LaPtAuSi2, (100)-oriented film, about 11 Å thick (on the ordered crystal's own axes) | HISS+SOC | theoretical band-gap energy 0.00 eV